How well do first-principles methods describe ErCoGa5 (P4/mmm)?

### Lattice constant a
| source | value | notes |
|---|---|---|
| experiment | 4.181 Å | HoCoGa5 type |
| DFT (PBE) | 4.222 Å | calculated |
| DFT (PBEsol) | 4.135 Å | calculated |

### Lattice constant c
| source | value | notes |
|---|---|---|
| experiment | 6.756 Å | HoCoGa5 type |
| DFT (PBE) | 6.792 Å | calculated |
| DFT (PBEsol) | 6.688 Å | calculated |